Simulation summary

Crystal & Symmetry & System & Method & Remark & Result \\
\hline
gas-phase dissociative ionization e⁻ + As(OEt) → As + OEt⁺ (rearranged) + 2 e⁻ & - & - & B2GP-PLYP-D3(BJ)//ωB97X-D3(BJ) & not checked against measurements & E$_{th}$ (thermochemical, 0 K) 9.03 eV \\
single layer of MoS$_{2}$ & - & one impact of a neutral 25 eV Ar atom, incidence: normal, impact parameters: 1.44 Å and 1.89 Å (two first-layer S atoms), slab temperature: 0 K, depth origin: topmost host atom, positive downward & r2SCAN molecular dynamics & one trajectory, not a mean & projectile KE after 1.2 fs 25.02 eV; projectile KE after 7.1 fs 24.91 eV; projectile KE after 13.1 fs 24.05 eV; projectile KE after 19.2 fs 20.55 eV; projectile KE after 26.3 fs 13.08 eV; projectile KE after 38.3 fs 4.52 eV \\
Al$_{7}$GaN$_{8}$ & #8 & $\mathrm{W_{Ga}}$, ordered phase of the alloy & DD-RSH-CAM & - & shortest W–N separation, defect charge 0 2.00 Å; off-centre displacement of the W atom at charge 0 0.20 Å; shortest W–N separation, defect charge -2 2.11 Å; off-centre displacement of the W atom at charge -2 0.24 Å \\
amorphous indium gallium zinc oxide with an atomic ratio of In:Ga:Zn = 2:3:1 & - & O atom (neighbours Ga at 1.87 Å (which has 4 O), Ga at 1.96 Å (4 O), In at 2.18 Å (5 O); 2.03 Å from the defect) at an O vacancy holding one H (charge +1; as H on metal; the missing O was bonded to 1 In, 2 Ga and 1 Zn; nearest metals Ga at 2.0 Å, Ga at 2.2 Å, Zn at 2.2 Å, In at 2.6 Å and Ga at 2.9 Å) & r²SCAN & such values missed their lab check; a learned potential made the glass; includes a lasting rearrangement of the glass & ¹⁷O C_Q 5.87 MHz; asymmetry η$_{Q}$ of the quadrupole coupling tensor 0.24 \\
beta-Ga$_{2}$O$_{3}$ & #12 & $\mathrm{Cr_{Ga}}$, charge +1, spin 1, on the Ga site with 6 O at a mean 2.00 Å, about Cs symmetry, nucleus: Ga with 4 O at 1.83 to 1.89 Å, 3.44 Å from the atom with the most spin, mean of 2 alike & HSE06 & the isotropic part lacks core polarization & ⁶⁹Ga isotropic hyperfine coupling 4.55 MHz; ⁶⁹Ga anisotropic hyperfine parameter b (A∥ = a + 2b) 0.62 MHz \\
Pca21-phase Hf$_{0.5}$Zr$_{0.5}$O$_{2}$ doped with 6.25% Al and 6.25% Y (cation-site basis) and containing 3.12% compensating O vacancies (O-site basis) & - & unstressed, one Hf$_{14}$Zr$_{14}$Al$_{2}$Y$_{2}$O$_{62}$ SQS, uniform polarization inversion, SA-type oxygen displacement across the cation planes, Pbcm structure on the path & r2SCAN+rVV10 & not checked against measurements & ferroelectric switching barrier 147.4 meV per formula unit; energy of the polarization-reversed state with respect to the starting state, for a fixed dopant arrangement 7.6 meV per formula unit; P$_{sp}$ (half the switching charge along c) 77.6 μC/cm2 \\
bare TiN(100) & - & reaction [C5H7O2]* + Ru(EtCp)2 → EtCp* + [C5H7O2]Ru(EtCp)* (Ru(EtCp)2 = bis(ethylcyclopentadienyl)ruthenium) at a full inhibitor layer of acetylacetone (enol) (bound by Hacac → C5H7O2* + ½ H2; 3.4 per nm²), less one molecule per cell,, 1.78 nm² cell, gas at 10 Pa & transition-state theory on rev-vdW-DF2//r2SCAN+rVV10 & not checked against measurements; a structure isn't fully relaxed; from a constrained structure, not a true saddle; its electronic state is in doubt; with estimated vibrations & log10(k/s⁻¹) from the adsorbed state at 250 °C -32.3 \\
two-atom system of uncharged He and Sb in free space & - & lowest-energy state found, zero impact parameter, as a function of c.m. collision energy & scalar-relativistic Hartree-Fock & not checked against measurements & closest-approach distance at 1000 eV 0.2857 Å; closest-approach distance at 3000 eV 0.1624 Å \\
gaseous CuCp(thf) & - & name: (cyclopentadienyl)(tetrahydrofuran)copper & PBE0-D3(BJ)//ωB97X-D3(BJ) & not checked against measurements; the ion is at best metastable & negative-ion vertical detachment energy (ion made up of loosely held fragments) 1.40 eV \\
RuO(OH) on Ru(10$\bar{1}$1) & - & - & RPBE//rev-vdW-DF2 & the same calculation in rev-vdW-DF2 missed its lab check & formation energy (reference species: Ru(s), H$_{2}$O(g), H$_{2}$(g)) 0.20 eV \\
Ge:ZrO$_{2}$, monoclinic P21/c, with Ge on 6.25% of cation sites and uncompensated V_O on 3.12% of O sites & - & unstressed, disorder represented by a single Zr$_{30}$Ge$_{2}$O$_{62}$ quasirandom cell & r2SCAN+rVV10 & not checked against measurements & mean static dielectric constant at fixed strain 20.1; ⟨ε$_{∞}$⟩ 4.98; smallest principal static relative permittivity, strain-clamped 17.2; middle eigenvalue of the static dielectric tensor at fixed strain 20.8; maximum principal value of the clamped static dielectric tensor (constant strain) 22.2 \\
amorphous SiOCN containing 11 atomic percent hydrogen (modeled as Si$_{40}$O$_{40}$N$_{18}$C$_{10}$H$_{14}$) & - & reaction Si-O + HF → Si-F + H-O of one molecule with one Si-O bond, one site selected for low final-state energy, d(Si–O) = 1.64 Å, ∠Si–O–Si = 144°, attacked Si with 3 O and 1 C neighbors, leaving O with 2 Si & PBE0-D3(BJ) on r2SCAN+rVV10 geometries & the glass is a bond-switching model & calculated zone-centre energy gap of the cell prior to the molecule's arrival 6.46 eV; calculated Γ-point band gap of the supercell in the pre-reaction complex 6.42 eV; calculated zone-centre energy gap of the cell at the reaction's saddle point 6.40 eV; calculated E$_{g}$(Γ) of the product cell 6.44 eV \\